Calculations on InRhU [P-62m] with PBEsol+SOC yield a magnetic moment per atom of 0.50 μ_B/atom.